Simulation summary

ordered inverse spinel Zn2SnO4 (P4122), In_Sn center | r²SCAN | distance from the In atom to its nearest neighbour, O (charge +1): 2.09 Å | displacement of the In atom from the lattice site (charge +1): 0.31 Å | distance from the In atom to its nearest neighbour, O (charge 0): 2.11 Å | displacement of the In atom from the lattice site (charge 0): 0.01 Å | distance from the In atom to its nearest neighbour, O (charge -1): 2.10 Å | displacement of the In atom from the lattice site (charge -1): 0.04 Å
ordered Mg0.5Zn0.5O (Pmc21), In_Zn center, chemically ordered alloy | r²SCAN | distance from the In atom to its nearest neighbour, O (charge +1): 2.05 Å | displacement of the In atom from the lattice site (charge +1): 0.05 Å